crystal & symmetry & functional & polycrystalline shear wave velocity [km/s] & Debye temperature derived from elastic moduli [K] \\
\hline
B$_3$AlN$_4$ & Amm2 & r2SCAN & 8.121 & 1394 \\
trigonal InCuRbF₆ & P3̄1m & SevenNet-0 (machine-learned potential) & 1.396 & 175.6 \\